formula; symmetry; system; theory; remark; bulk resistivity at room temperature [uOhm cm]
AlCaZn; P-62m, No. 189; -; DFT-PBEsol; -; 19.8
SrPt2Cu3; P6/mmm; -; DFT-PBEsol; -; 11.8
PtPd2Zn; Pmmm; on the lattice of PtPd2Al; DFT-r2SCAN; -; 14.2
In3Li; Pm-3m, No. 221; -; DFT-r2SCAN; doubtful: two programs disagree under PBEsol; 9.2
Lu4N2SSn; P-6m2, No. 187; at the lattice parameters of Sc4SnN2S; DFT-PBEsol; -; 13.5
Ga3PdSr2; Pmm2, No. 25; -; DFT-PBEsol; doubtful: it relaxed to a cell whose proportions differ from the given one's by over 8%; 35.0
C4Ta2VW; Pmm2, No. 25; -; DFT-PBEsol; -; 68.1
MgIr2In; Fm-3m; -; DFT-PBEsol; -; 3.4